Computed values

orthorhombic SnCdO3(010); DFT (r2SCAN); γ_surf 1.36 J/m²